TiN/o-Hf₀.₅Zr₀.₅O₂/TiN stack in short circuit ((001)-oriented Pca2_1 film, Ti-terminated (111) electrodes), 8 cation planes thick, ordered alloy, rock-salt TiN strained to fit the film, abrupt single-domain model, polarization counted from cubic fluorite, with 1/2 N added for each outermost cation at its top interface, at the bottom electrode by PBEsol on r²SCAN+rVV10 geometries (remark: the same calculation in r2SCAN+rVV10 missed its lab check; a band edge is near the Fermi level in r2SCAN+rVV10, so carriers may spill into the film; electrons in the film probably pin an interface's barrier; includes any change in the interface's bonding) -> change in the electron barrier on polarization switching (pointing away from the electrode minus toward it) 0.41 eV